Computed values

Mg2CoIrAs2 [#72]; r²SCAN; maximum spin moment within an atomic sphere 1.16 Bohr magnetons
BiCr2SbO8 [#65]; r²SCAN+U; maximum spin moment within an atomic sphere 2.42 Bohr magnetons
Cr5O2(PO4)2 [P-1]; r²SCAN+U; maximum spin moment within an atomic sphere 3.05 Bohr magnetons
MgMnSiO5 [#2]; r²SCAN+U; maximum spin moment within an atomic sphere 2.51 Bohr magnetons
C12H9ClMnN8 [#2]; r²SCAN+rVV10; maximum spin moment within an atomic sphere 4.07 Bohr magnetons
TiCuZn2 [#123]; r²SCAN; maximum spin moment within an atomic sphere 0.79 Bohr magnetons
Y2NiGeO6 [#14]; r²SCAN+U; maximum spin moment within an atomic sphere 1.69 Bohr magnetons; energy change from the most favourable altermagnetic order to the most favourable competing order -0.3 meV per magnetic atom
KNa2FeO3 [#62]; r²SCAN+U; maximum spin moment within an atomic sphere 3.65 Bohr magnetons; energy change from the most favourable altermagnetic order to the most favourable competing order -157 meV per magnetic atom